Simulation summary

RPBE on r2SCAN geometries run on Ti₂AlN in P6₃/mmc, No. 194, Ta atom occupying a Ti lattice site (remark: not checked against measurements) finished: heat of solution of tantalum (references: bulk Ta and bulk Ti) = 0.86 eV
rev-vdW-DF2 run on Ir(C2H4)2Cp adsorbed on Ir(111) precovered with 7.4 O per nm², 1.61 nm² cell finished: minimum adsorbate–surface C–Ir distance = 2.15 Å, maximum Ir-C bond length within the adsorbate = 2.33 Å, length of the longest C-C bond within the adsorbed species = 1.46 Å, Ir-H bond length of the adsorbed species = 1.82 Å, C-H bond length of the adsorbed species = 1.22 Å
r2SCAN on HSE06 geometries run on β-Si₃N₄ in P6₃/m, No. 176, complex formed by a C atom occupying a Si lattice site and a Mg atom occupying a Si lattice site, charge -1, spin 1/2, about C1 symmetry, nucleus: Si with 4 N at 1.70 to 1.74 Å, 1.7 Å from the atom with the most spin finished: N↑ − N↓ in the atom's Voronoi cell = 0.005 electrons
RPBE on rescaled r2SCAN geometries run on Rh in Fm-3m, cleavage through a sheet of interstitial H in the (111) plane, 31.98 H per nm² or 2 per primitive cell of the plane, neutral cell, cut between atomic planes 2.19 Å apart (remark: the guests' form in the crystal is probably only metastable) finished: segregation energy per H atom from the bulk to the relaxed fracture surface (negative for an embrittler) = -0.69 eV, relative change in relaxed work of separation with respect to the pure crystal = -94.0 %
HISS run on C on O's site with added H near the interface of amorphous Al2O3 on amorphous InGaZn4O7, 1.9 Å into the amorphous InGaZn4O7 from interface 1 (remark: one site in one model; shallow levels aren't counted; the passivant doesn't stay bonded at the defect; includes a wider rearrangement of the stack) finished: q(EF = E_VBM), a-InGaZn₄O₇ = 7 e, defect charge state with the Fermi level at the conduction band edge of amorphous InGaZn₄O₇ = -1 e
HSE06-D3(BJ)//r2SCAN+rVV10 run on amorphous Si₂N₂O surface with 1.7 NH₂/nm², 3.4 OH/nm² and 3.4 NH/nm², etch step (*NH)2(*O)Si(OH) + HF(g) → (*NH)2SiF(OH) + *OH (HF breaking the Si-O back bond, with a neighbouring group of the surface as the proton's relay), 1.18 nm² slab cell, reaction at the Si with starting bonds of 1.62 and 1.66 Å to O and 1.70 and 1.73 Å to N, of which the 1.66 Å one is cleaved (remark: not checked against measurements; one patch of a glass that a learned potential made; one site of one small amorphous model; the surface is metastable, as it has a lower form) finished: ΔE_ads prior to reaction (< 0 when bound) = -0.80 eV
r2SCAN+rVV10 run on GaAs(110) + 3.0 Br/nm² (adsorbed on the bare surface), 1.35 nm^2 surface supercell (remark: a rebuilt layer, which a real surface needn't reach; this method missed its lab check on level shifts) finished: shift of the vacuum level from the unmodified surface, relative to the potential deep in the slab = 0.76 eV
ωB97M-V/SMD//B3LYP-D4 run on the aqueous cleavage of the Ti-O bond of Ti(OSiH3)2(OH)-OSiH3 (a cluster model of a silicate of Ti) by HF, 3 further explicit waters, etchant at 1 mol/L, a path on which the metal first binds the new group (remark: this method missed its lab check; the change with temperature is unreliable; the metal has fewer neighbors than in many solids, so may react far more easily than its film; the metal may hold too few waters; ωB97M-V's barriers on metals are below measured ones; forms with a further bridge, which can be much lower, were left out) finished: free energy of activation ΔG_act (80 °C, max. rise from reactants or any prior minimum) = 53.1 kJ mol⁻¹, per-bond log10 TST rate (rate in s⁻¹) for 1 M etchant at T = 80 °C = 5.0
DFT-PBEsol run on amorphous HfO₂ with 6.7 OH/nm², band of the torsion of OH bonded to Hf (one mode per cell) at the reacting site before the step O-H* + HfCl4 → O-HfCl3* + HCl, supercell cross-section 1.2 nm² (remark: not checked against measurements; one small patch, and a learned potential made the glass) finished: IIR per cell (E ⊥ surface) = 27 km/mol
PBEsol on HSE06 geometries run on ordered Hf₀.₅Zr₀.₅O₂ in Pc, No. 7, complex formed by an Y atom occupying a Hf lattice site and an interstitial H atom, polar orthorhombic phase, Hf and Zr in alternate (001) planes, charge -1, spin 1/2, about C1 symmetry, nucleus: Zr with 7 O at 2.03 to 2.30 Å, 3.55 Å from the atom with the most spin (remark: this charge is never the stable one) finished: N↑ − N↓ in the atom's Voronoi cell = 0.010 electrons
HSE06-D3(BJ)//r2SCAN+rVV10 with a ωB97M-V cluster correction run on (101) surface of α-cristobalite SiO₂ with 4.9 Q³ silanols per nm², reaction O-Al(iBu)2* → O-AlH(iBu)* + Me2C=CH2 (β-hydride elimination; following O-H* + Al(iBu)3 → O-Al(iBu)2* + isobutane; the grafted Al is bonded to one O and one OH of the surface), slab area 1.63 nm² per cell (remark: not checked against measurements; a higher saddle may lie on the way; the path ends above the lowest product, and the step's own rise may be far lower) finished: effective barrier with desorption included (largest climb from any state to a later one along the reaction path) = 2.05 eV
binary-encounter-Bethe (BEB) theory on G0W0 levels//ωB97X-D3(BJ) run on gaseous Mo(CO)3(CNMe), name: tricarbonyl(methyl isocyanide)molybdenum (remark: not checked against measurements) finished: σ_ion (total, electron impact, 50 eV) = 22.0 Å², σ_ion (total, electron impact, 70 eV) = 23.5 Å², σ_ion (total, electron impact, 100 eV) = 23.2 Å², σ_ion (total, electron impact, 200 eV) = 18.9 Å², σ_ion (total, electron impact, 500 eV) = 11.4 Å², σ_ion (total, electron impact, 1000 eV) = 6.95 Å²